First-principles data

With GLLB-SC, we obtain for Sn4S5Se3 [P3m1] (+3% equibiaxial strain in (0001), other strain components zero) a conduction-band effective mass of 0.40 m_e.

Calculations on Mn2ZrTiO6 [R3] with rigid-ion Morse (force field) (remark: without LO-TO splitting) yield a highest-frequency Γ mode without LO–TO splitting of 783 1/cm.